Simulation summary

Formula, Space group, System, Functional, Remark, Mean hole mass in HSE06 [mₑ]
CdSc2Se4, Fd-3m, -, "HSE06 with spin-orbit coupling where it matters, averaged at 300 K, over all directions", -, 0.64
monoclinic ZnBeGe2N4, "Pc, monoclinic", carriers: holes, "HSE06 with spin-orbit coupling where it matters, averaged at 300 K, over all directions", -, 1.11
orthorhombic LaNdSe3, "Pnma, orthorhombic", -, "HSE06 with spin-orbit coupling where it matters, averaged at 300 K, over all directions", without spin-orbit coupling, 0.71
ZnInAsSe, R3m, -, "HSE06 with spin-orbit coupling where it matters, averaged at 300 K, over all directions", -, 0.28
monoclinic InGaBr3, "P21/c, monoclinic", -, "HSE06 with spin-orbit coupling where it matters, averaged at 300 K, over all directions", -, 1.45
orthorhombic MgCd2Se2S, "Cmc21, orthorhombic", -, "HSE06 with spin-orbit coupling where it matters, averaged at 300 K, over all directions", -, 1.27
cubic ordered In0.25Ga0.75Sb, "P-43m, cubic", -, "HSE06 with spin-orbit coupling where it matters, averaged at 300 K, over all directions", -, 0.31
In7AlAs8, F-43m, -, "HSE06 with spin-orbit coupling where it matters, averaged at 300 K, over all directions", -, 0.48
stannite CuZn2GaS4, -, -, "HSE06 with spin-orbit coupling where it matters, averaged at 300 K, over all directions", -, 0.94
Al2SbAs, P-4m2, -, "HSE06 with spin-orbit coupling where it matters, averaged at 300 K, over all directions", -, 0.39